{"compound": "ScIrGa", "space_group": "P-6m2", "method": "HSE06", "K_0 [GPa]": 154}